Simulation summary

ωB97M-V//ωB97X-D3(BJ) run on gaseous SnH2(iPr), name: dihydrido(isopropyl)tin (remark: not checked against measurements) finished: first vertical ionization energy = 7.64 eV, ionization energy (adiabatic) = 6.90 eV, E(neutral) − E(anion) with both at the neutral equilibrium geometry = 1.19 eV, electron affinity E(optimized neutral) − E(optimized anion) = 1.79 eV, vertical electron detachment energy of the anion = 2.19 eV
r2SCAN-D4//ωB97X-D3(BJ) run on gaseous Ge(SiH3), name: (silyl)germanium (remark: not checked against measurements) finished: first vertical ionization energy = 7.79 eV, ionization energy (adiabatic) = 7.70 eV, E(neutral) − E(anion) with both at the neutral equilibrium geometry = 1.69 eV, electron affinity E(optimized neutral) − E(optimized anion) = 1.82 eV, vertical electron detachment energy of the anion = 1.88 eV
CCSD(T)//ωB97X-D3(BJ) run on gaseous ZnBrI, name: bromoiodozinc finished: first vertical ionization energy = 9.99 eV
r2SCAN-D4//ωB97X-D3(BJ) run on gaseous HfH(iPr)3, name: hydridotriisopropylhafnium (remark: not checked against measurements) finished: first vertical ionization energy = 7.73 eV, adiabatic ionization energy (AIE) including structural rearrangement of the cation = 7.06 eV
ωB97M-V//ωB97X-D3(BJ) run on gaseous Ta(allyl)Cl4, name: (allyl)tetrachlorotantalum (remark: not checked against measurements) finished: first vertical ionization energy = 9.42 eV, adiabatic ionization energy (AIE) including structural rearrangement of the cation = 8.41 eV, E(neutral) − E(anion) with both at the neutral equilibrium geometry = 2.18 eV, electron affinity E(optimized neutral) − E(optimized anion) = 2.58 eV, vertical electron detachment energy of the anion = 2.94 eV
PBE0-D3(BJ)//ωB97X-D3(BJ) run on gaseous SiCpH, name: (cyclopentadienyl)hydridosilicon (remark: not checked against measurements) finished: first vertical ionization energy = 8.19 eV, ionization energy (adiabatic) = 7.27 eV, E(neutral) − E(anion) with both at the neutral equilibrium geometry = 0.23 eV, adiabatic EA with rearrangement of the anion = 0.58 eV, anion VDE (rearranged anion structure) = 1.25 eV
r2SCAN-D4//ωB97X-D3(BJ) run on gaseous Hf(EtCp)(NMe2)3, name: tris(dimethylamido)(ethylcyclopentadienyl)hafnium (remark: not checked against measurements) finished: first vertical ionization energy = 6.50 eV, ionization energy (adiabatic) = 6.35 eV
PBE0-D3(BJ)//ωB97X-D3(BJ) run on gaseous HfCl4(PMe3), name: tetrachloro(trimethylphosphine)hafnium (remark: not checked against measurements) finished: first vertical ionization energy = 9.20 eV, ionization energy (adiabatic) = 8.31 eV, E(neutral) − E(anion) with both at the neutral equilibrium geometry = 0.42 eV, electron affinity E(optimized neutral) − E(optimized anion) = 0.81 eV, vertical electron detachment energy of the anion = 1.50 eV
ωB97M-V//ωB97X-D3(BJ) run on gaseous Ti(OiPr), name: isopropoxotitanium (remark: not checked against measurements; a ground state's spin is unsure) finished: first vertical ionization energy = 6.14 eV, ionization energy (adiabatic) = 5.92 eV, E(neutral) − E(anion) with both at the neutral equilibrium geometry = 0.73 eV, electron affinity E(optimized neutral) − E(optimized anion) = 0.80 eV
ωB97M-V//ωB97X-D3(BJ) run on gaseous InMeI, name: iodo(methyl)indium (remark: not checked against measurements) finished: first vertical ionization energy = 7.58 eV, ionization energy (adiabatic) = 6.66 eV, electron affinity E(optimized neutral) − E(optimized anion) = 2.25 eV
B2GP-PLYP-D3(BJ)//ωB97X-D3(BJ) run on gaseous Sb(CF3)2, name: bis(trifluoromethyl)antimony (remark: not checked against measurements) finished: first vertical ionization energy = 9.40 eV, adiabatic ionization energy (AIE) including structural rearrangement of the cation = 8.57 eV, E(neutral) − E(anion) with both at the neutral equilibrium geometry = 2.25 eV, electron affinity E(optimized neutral) − E(optimized anion) = 2.42 eV, vertical electron detachment energy of the anion = 2.56 eV
ωB97M-V//ωB97X-D3(BJ) run on gaseous SeCl(NHMe), name: chloro(methylamido)selenium (remark: not checked against measurements) finished: first vertical ionization energy = 8.94 eV, ionization energy (adiabatic) = 8.42 eV, adiabatic electron affinity (anion is a weakly bound complex of fragments) = 1.84 eV
ωB97M-V//ωB97X-D3(BJ) run on gaseous Cu(NMe2)2, name: bis(dimethylamido)copper (remark: not checked against measurements; the double hybrid and the other functionals disagree; spin-contaminated) finished: first vertical ionization energy = 6.53 eV
B2GP-PLYP-D3(BJ)//ωB97X-D3(BJ) run on gaseous TaHF2, name: difluorohydridotantalum (remark: not checked against measurements; a ground state's spin is unsure) finished: first vertical ionization energy = 8.39 eV, ionization energy (adiabatic) = 8.10 eV, E(neutral) − E(anion) with both at the neutral equilibrium geometry = 0.82 eV, electron affinity E(optimized neutral) − E(optimized anion) = 0.85 eV
CCSD(T)//ωB97X-D3(BJ) run on gaseous CH2FCH=CH2, name: 3-fluoropropene finished: first vertical ionization energy = 10.41 eV, ionization energy (adiabatic) = 10.06 eV
B2GP-PLYP-D3(BJ)//ωB97X-D3(BJ) run on gaseous GeHFCl2, name: dichlorofluorogermane finished: first vertical ionization energy = 12.07 eV
B2GP-PLYP-D3(BJ)//ωB97X-D3(BJ) run on gaseous CHCl=CHCl, name: (Z)-1,2-dichloroethylene finished: first vertical ionization energy = 9.70 eV
ωB97M-V//ωB97X-D3(BJ) run on gaseous LaCl2(OMe), name: dichloro(methoxo)lanthanum (remark: not checked against measurements) finished: first vertical ionization energy = 10.24 eV, ionization energy (adiabatic) = 9.39 eV, E(neutral) − E(anion) with both at the neutral equilibrium geometry = 0.83 eV, electron affinity E(optimized neutral) − E(optimized anion) = 0.92 eV, vertical electron detachment energy of the anion = 1.06 eV
ωB97M-V//ωB97X-D3(BJ) run on gaseous P(vinyl)3, name: trivinylphosphine (remark: not checked against measurements) finished: first vertical ionization energy = 8.26 eV, ionization energy (adiabatic) = 7.58 eV
ωB97M-V//ωB97X-D3(BJ) run on gaseous Nb(NtBu)H2, name: (tert-butylimido)dihydridoniobium (remark: not checked against measurements) finished: first vertical ionization energy = 7.16 eV, E(neutral) − E(anion) with both at the neutral equilibrium geometry = 0.52 eV, electron affinity E(optimized neutral) − E(optimized anion) = 1.14 eV, vertical electron detachment energy of the anion = 1.55 eV
ωB97M-V//ωB97X-D3(BJ) run on gaseous BCl2(OSiMe3), name: dichloro(trimethylsiloxy)borane (remark: not checked against measurements) finished: first vertical ionization energy = 10.74 eV, ionization energy (adiabatic) = 9.72 eV
CCSD(T)//ωB97X-D3(BJ) run on gaseous IrMeF2, name: difluoro(methyl)iridium (remark: not checked against measurements) finished: first vertical ionization energy = 9.96 eV, ionization energy (adiabatic) = 9.88 eV, E(neutral) − E(anion) with both at the neutral equilibrium geometry = 1.91 eV, electron affinity E(optimized neutral) − E(optimized anion) = 2.25 eV, vertical electron detachment energy of the anion = 2.50 eV
r2SCAN-D4//ωB97X-D3(BJ) run on gaseous YCl3(NCMe), name: (acetonitrile)trichloroyttrium (remark: not checked against measurements) finished: first vertical ionization energy = 9.72 eV, ionization energy (adiabatic) = 9.37 eV, E(neutral) − E(anion) with both at the neutral equilibrium geometry = 0.43 eV, electron affinity E(optimized neutral) − E(optimized anion) = 1.50 eV, vertical electron detachment energy of the anion = 2.95 eV
ωB97M-V//ωB97X-D3(BJ) run on gaseous Fe(CO)3(NMe3), name: tricarbonyl(trimethylamine)iron (remark: not checked against measurements) finished: first vertical ionization energy = 6.66 eV